Relaxed structures from a DFT study of the reaction Ge2H5* + H* → GeH2* + GeH4(g) (elimination from an adsorbed fragment; the group's GeH3 leaves with the other site's H, and its Ge atom bonds to that site) at two bonded surface atoms (Si-Ge2H5 and Si-H) on otherwise H-covered Si(110)

They can include metastable forms, forms that only their symmetry keeps from distorting, and reference structures, such as a clean host or a free molecule. Many lattices were held, and may come from another functional. Learned potentials proposed many of the starting structures, and made any amorphous part.

A slab (2 Ge, 28 H and 60 Si atoms), relaxed in r2SCAN+rVV10 with the first 24 atoms held:
90
Lattice="11.5311 0 0 0 10.8716 0 0 0 27.5" pbc="T T F"
H 0 0.499 6
H 3.844 0.499 6
H 7.687 0.499 6
H 1.922 3.578 6
H 5.766 3.578 6
H 9.609 3.578 6
H 0 5.934 6
H 3.844 5.934 6
H 7.687 5.934 6
H 1.922 9.014 6
H 5.766 9.014 6
H 9.609 9.014 6
Si 0 1.359 7.217
Si 3.844 1.359 7.217
Si 7.687 1.359 7.217
Si 1.922 2.718 7.217
Si 5.766 2.718 7.217
Si 9.609 2.718 7.217
Si 0 6.795 7.217
Si 3.844 6.795 7.217
Si 7.687 6.795 7.217
Si 1.922 8.154 7.217
Si 5.766 8.154 7.217
Si 9.609 8.154 7.217
Si 3.844 0 9.127
Si 7.686 -0.001 9.125
Si 1.924 4.079 9.125
Si 5.765 4.075 9.135
Si 9.608 4.077 9.127
Si 0 5.431 9.125
Si 3.845 5.434 9.127
Si 7.687 5.432 9.126
Si 1.922 9.514 9.128
Si 5.765 9.514 9.127
Si 9.608 9.513 9.126
Si 0 10.87 9.127
Si 0.004 1.366 11.038
Si 3.846 1.361 11.044
Si 7.685 1.365 11.037
Si 1.925 2.721 11.042
Si 9.61 2.719 11.044
Si 3.843 6.792 11.044
Si 7.686 6.79 11.043
Si 11.529 6.787 11.042
Si 1.917 8.145 11.04
Si 5.765 8.148 11.041
Si 9.61 8.147 11.038
Si 5.765 2.725 11.067
Si 9.618 9.521 12.942
Si 3.839 10.853 12.945
Si 7.689 10.863 12.938
Si 0.002 0.007 12.952
Si 1.921 4.077 12.964
Si 5.763 4.087 13.001
Si 9.608 4.075 12.966
Si 3.84 5.44 12.97
Si 7.691 5.44 12.97
Si 11.529 5.435 12.965
Si 1.914 9.508 12.951
Si 5.767 9.505 12.957
Si 3.838 1.343 14.847
Si 7.681 1.35 14.843
Si 11.527 1.365 14.868
Si 1.923 2.7 14.864
Si 5.756 2.687 14.899
Si 9.599 2.699 14.87
Si 0.002 6.812 14.868
Si 3.842 6.818 14.871
Si 7.713 6.83 14.86
Si 5.774 8.147 14.875
Si 1.921 8.156 14.868
Si 9.626 8.173 14.855
H 7.685 0.46 16.044
H -0.001 0.487 16.077
H 3.836 0.482 16.07
H 1.925 3.571 16.078
H 9.584 3.569 16.087
H 3.821 5.947 16.086
H 11.522 5.947 16.087
H 7.767 5.969 16.076
H 1.916 9.033 16.078
H 5.774 9.028 16.084
H 9.625 9.045 16.068
Ge 5.618 3.585 17.108
H 6.27 4.951 17.311
H 4.138 3.724 17.485
H 6.06 0.596 18.372
H 8.141 1.943 18.395
Ge 6.63 1.992 18.608
H 6.357 2.395 20.056

A slab (2 Ge, 28 H and 60 Si atoms), relaxed in r2SCAN+rVV10 with the first 24 atoms held:
90
Lattice="11.5311 0 0 0 10.8716 0 0 0 27.5" pbc="T T F"
H 0 0.499 6
H 3.844 0.499 6
H 7.687 0.499 6
H 1.922 3.578 6
H 5.766 3.578 6
H 9.609 3.578 6
H 0 5.934 6
H 3.844 5.934 6
H 7.687 5.934 6
H 1.922 9.014 6
H 5.766 9.014 6
H 9.609 9.014 6
Si 0 1.359 7.217
Si 3.844 1.359 7.217
Si 7.687 1.359 7.217
Si 1.922 2.718 7.217
Si 5.766 2.718 7.217
Si 9.609 2.718 7.217
Si 0 6.795 7.217
Si 3.844 6.795 7.217
Si 7.687 6.795 7.217
Si 1.922 8.154 7.217
Si 5.766 8.154 7.217
Si 9.609 8.154 7.217
Si 3.845 0.001 9.126
Si 7.687 0.001 9.127
Si 1.923 4.077 9.127
Si 5.766 4.075 9.137
Si 9.608 4.078 9.125
Si 0.001 5.431 9.125
Si 3.845 5.432 9.126
Si 7.687 5.433 9.127
Si 1.923 9.514 9.127
Si 5.766 9.514 9.127
Si 9.609 9.513 9.128
Si 0 10.87 9.127
Si 3.846 1.365 11.04
Si 7.686 1.362 11.043
Si 11.53 1.365 11.039
Si 1.923 2.72 11.045
Si 9.607 2.721 11.042
Si 0.003 6.788 11.041
Si 3.846 6.789 11.044
Si 7.687 6.79 11.046
Si 1.922 8.146 11.039
Si 5.766 8.148 11.04
Si 9.613 8.144 11.039
Si 5.766 2.726 11.072
Si 1.916 9.518 12.945
Si 9.618 9.507 12.95
Si 3.844 10.863 12.941
Si 7.695 10.854 12.942
Si 0 0.005 12.952
Si 1.924 4.076 12.967
Si 5.768 4.085 13.011
Si 9.611 4.077 12.963
Si 0.001 5.436 12.966
Si 3.842 5.44 12.972
Si 7.691 5.439 12.973
Si 5.766 9.507 12.954
Si 3.849 1.349 14.849
Si 7.696 1.34 14.845
Si 0.005 1.363 14.867
Si 1.931 2.699 14.87
Si 5.777 2.682 14.911
Si 9.61 2.698 14.863
Si 3.825 6.83 14.863
Si 7.69 6.821 14.871
Si 11.529 6.812 14.869
Si 1.908 8.169 14.86
Si 5.761 8.152 14.871
Si 9.612 8.158 14.868
H 0.002 0.488 16.079
H 3.835 0.462 16.051
H 7.706 0.474 16.064
H 1.945 3.564 16.09
H 9.612 3.569 16.076
H 0.006 5.944 16.086
H 3.787 5.968 16.079
H 7.701 5.954 16.088
H 1.907 9.044 16.072
H 5.763 9.033 16.08
H 9.616 9.037 16.077
Ge 5.949 3.545 17.133
H 7.424 3.831 17.434
H 5.165 4.827 17.414
H 5.794 0.468 18.243
H 3.675 1.705 18.597
Ge 5.197 1.817 18.638
H 5.62 2.148 20.068

A slab (2 Ge, 28 H and 60 Si atoms), relaxed in r2SCAN+rVV10 with the first 24 atoms held:
90
Lattice="11.5311 0 0 0 10.8716 0 0 0 27.5" pbc="T T F"
H 0 0.499 6
H 3.844 0.499 6
H 7.687 0.499 6
H 1.922 3.578 6
H 5.766 3.578 6
H 9.609 3.578 6
H 0 5.934 6
H 3.844 5.934 6
H 7.687 5.934 6
H 1.922 9.014 6
H 5.766 9.014 6
H 9.609 9.014 6
Si 0 1.359 7.217
Si 3.844 1.359 7.217
Si 7.687 1.359 7.217
Si 1.922 2.718 7.217
Si 5.766 2.718 7.217
Si 9.609 2.718 7.217
Si 0 6.795 7.217
Si 3.844 6.795 7.217
Si 7.687 6.795 7.217
Si 1.922 8.154 7.217
Si 5.766 8.154 7.217
Si 9.609 8.154 7.217
Si -0.001 0.001 9.127
Si 7.685 0.002 9.129
Si 1.924 4.079 9.126
Si 5.764 4.074 9.134
Si 9.605 4.077 9.127
Si 3.846 5.435 9.128
Si 7.685 5.435 9.128
Si 11.529 5.431 9.125
Si 1.92 9.514 9.125
Si 5.768 9.512 9.129
Si 9.608 9.517 9.126
Si 3.845 10.867 9.128
Si 3.852 1.371 11.04
Si 7.678 1.36 11.048
Si 11.525 1.371 11.037
Si 1.922 2.719 11.045
Si 9.599 2.72 11.046
Si 3.846 6.791 11.048
Si 7.692 6.79 11.048
Si 11.527 6.792 11.039
Si 1.92 8.145 11.032
Si 5.77 8.146 11.043
Si 9.609 8.156 11.041
Si 5.768 2.737 11.071
Si 1.896 9.516 12.938
Si 3.848 10.82 12.934
Si 7.687 0.009 12.97
Si 11.524 0.015 12.951
Si 1.925 4.094 12.951
Si 5.769 4.074 13.015
Si 9.601 4.068 12.971
Si 3.853 5.443 12.975
Si 7.689 5.442 12.976
Si 11.517 5.431 12.957
Si 5.787 9.489 12.972
Si 9.607 9.523 12.952
Si 3.93 1.552 14.631
Si 1.896 8.152 14.835
Si 7.651 1.386 14.868
Si 11.526 1.368 14.87
Si 1.913 2.719 14.868
Si 9.596 2.705 14.885
Si 3.813 6.814 14.884
Si 7.709 6.801 14.892
Si 11.515 6.806 14.856
Si 5.767 8.115 14.887
Si 9.609 8.166 14.861
Si 5.822 2.847 15.043
H 3.935 0.542 16.035
H 1.855 9.038 16.038
H 0.022 0.489 16.081
H 7.672 0.498 16.073
H 1.993 3.574 16.09
H 9.619 3.585 16.09
H 0 5.946 16.077
H 7.763 5.934 16.102
H 3.725 5.955 16.096
H 5.781 9.017 16.082
H 9.633 9.039 16.073
H 5.62 5.117 17.055
Ge 5.599 3.576 17.352
H 7.169 3.454 17.518
Ge 4.051 0.206 17.628
H 3.524 9.648 17.582
H 5.524 0.306 17.946
H 3.127 1.178 18.326

A slab (2 Ge, 28 H and 60 Si atoms), relaxed in r2SCAN+rVV10 with the first 24 atoms held:
90
Lattice="11.5311 0 0 0 10.8716 0 0 0 27.5" pbc="T T F"
H 0 0.499 6
H 3.844 0.499 6
H 7.687 0.499 6
H 1.922 3.578 6
H 5.766 3.578 6
H 9.609 3.578 6
H 0 5.934 6
H 3.844 5.934 6
H 7.687 5.934 6
H 1.922 9.014 6
H 5.766 9.014 6
H 9.609 9.014 6
Si 0 1.359 7.217
Si 3.844 1.359 7.217
Si 7.687 1.359 7.217
Si 1.922 2.718 7.217
Si 5.766 2.718 7.217
Si 9.609 2.718 7.217
Si 0 6.795 7.217
Si 3.844 6.795 7.217
Si 7.687 6.795 7.217
Si 1.922 8.154 7.217
Si 5.766 8.154 7.217
Si 9.609 8.154 7.217
Si 0.003 0.003 9.126
Si 3.846 0.009 9.147
Si 7.683 0.005 9.125
Si 1.927 4.069 9.126
Si 5.762 4.065 9.146
Si 9.607 4.072 9.126
Si 0 5.421 9.12
Si 3.846 5.428 9.125
Si 7.685 5.428 9.126
Si 1.924 9.518 9.127
Si 5.764 9.518 9.125
Si 9.61 9.526 9.12
Si 0.001 1.357 11.047
Si 7.683 1.363 11.043
Si 1.926 2.711 11.046
Si 9.608 2.715 11.044
Si 3.843 6.798 11.032
Si 7.7 6.809 11.025
Si 11.522 6.787 11.023
Si 1.911 8.136 11.025
Si 5.768 8.147 11.032
Si 9.619 8.16 11.024
Si 3.846 1.345 11.1
Si 5.763 2.729 11.099
Si 1.911 4.104 12.934
Si 11.519 5.447 12.949
Si 7.699 10.844 12.931
Si 9.607 4.08 12.958
Si 5.784 4.168 12.991
Si 3.831 5.467 12.963
Si 7.716 5.481 12.955
Si 1.892 9.46 12.957
Si 5.784 9.478 12.963
Si 9.62 9.498 12.951
Si 3.827 10.77 12.985
Si 0.003 10.865 12.962
Si 7.676 1.345 14.814
Si 3.842 1.377 14.781
Si 1.934 2.73 14.817
Si 5.764 2.692 14.793
Si 0.011 1.38 14.86
Si 9.596 2.697 14.857
Si 3.841 6.808 14.89
Si 7.706 6.808 14.887
Si 11.52 6.787 14.877
Si 1.905 8.127 14.888
Si 5.777 8.133 14.886
Si 9.619 8.155 14.878
H 7.661 0.479 16.031
H 1.96 3.591 16.038
H 0.029 0.52 16.082
H 9.573 3.556 16.08
H 3.851 5.895 16.074
H 7.712 5.903 16.077
H 11.499 5.894 16.075
H 1.878 9.042 16.069
H 5.785 9.034 16.08
H 9.635 9.045 16.079
Ge 4.801 2.003 16.873
H 5.754 1.14 17.697
H 3.854 2.827 17.744
H 3.867 9.809 17.764
H 3.345 7.429 18.259
Ge 3.577 8.805 18.873
H 2.332 9.239 19.634
H 4.761 8.741 19.828

A slab (1 Ge, 24 H and 60 Si atoms), relaxed in r2SCAN+rVV10 with the first 24 atoms held:
85
Lattice="11.5311 0 0 0 10.8716 0 0 0 27.5" pbc="T T F"
H 0 0.499 6
H 3.844 0.499 6
H 7.687 0.499 6
H 1.922 3.578 6
H 5.766 3.578 6
H 9.609 3.578 6
H 0 5.934 6
H 3.844 5.934 6
H 7.687 5.934 6
H 1.922 9.014 6
H 5.766 9.014 6
H 9.609 9.014 6
Si 0 1.359 7.217
Si 3.844 1.359 7.217
Si 7.687 1.359 7.217
Si 1.922 2.718 7.217
Si 5.766 2.718 7.217
Si 9.609 2.718 7.217
Si 0 6.795 7.217
Si 3.844 6.795 7.217
Si 7.687 6.795 7.217
Si 1.922 8.154 7.217
Si 5.766 8.154 7.217
Si 9.609 8.154 7.217
Si 0.002 0.002 9.125
Si 3.846 0.011 9.145
Si 7.683 0.004 9.123
Si 1.927 4.071 9.124
Si 5.763 4.067 9.144
Si 9.608 4.073 9.125
Si 0 5.422 9.119
Si 3.846 5.43 9.125
Si 7.686 5.428 9.125
Si 1.924 9.52 9.125
Si 5.763 9.519 9.124
Si 9.609 9.525 9.119
Si 0.002 1.359 11.043
Si 7.683 1.363 11.04
Si 1.926 2.713 11.042
Si 9.608 2.716 11.043
Si 3.842 6.801 11.031
Si 7.698 6.809 11.024
Si 11.522 6.789 11.022
Si 1.91 8.139 11.025
Si 5.767 8.149 11.031
Si 9.618 8.159 11.023
Si 3.846 1.347 11.096
Si 5.763 2.729 11.094
Si 1.908 4.104 12.929
Si 11.518 5.449 12.948
Si 9.62 9.499 12.948
Si 7.7 10.845 12.929
Si 9.606 4.081 12.956
Si 5.783 4.17 12.98
Si 3.828 5.465 12.958
Si 7.714 5.482 12.953
Si 1.894 9.466 12.955
Si 5.781 9.482 12.96
Si 3.827 10.778 12.983
Si 0.002 10.866 12.957
Si 7.678 1.345 14.811
Si 3.846 1.384 14.781
Si 1.934 2.732 14.812
Si 5.769 2.696 14.782
Si 0.013 1.381 14.853
Si 9.597 2.697 14.854
Si 3.837 6.809 14.881
Si 7.701 6.813 14.883
Si 11.521 6.792 14.874
Si 1.907 8.134 14.884
Si 5.771 8.136 14.881
Si 9.617 8.156 14.875
H 7.657 0.48 16.029
H 1.955 3.595 16.031
H 0.031 0.522 16.076
H 9.576 3.556 16.077
H 3.846 5.912 16.077
H 7.709 5.909 16.074
H 11.505 5.902 16.075
H 1.899 9.035 16.076
H 5.765 9.033 16.078
H 9.634 9.046 16.076
Ge 4.81 2.037 16.867
H 5.76 1.19 17.711
H 3.869 2.886 17.719
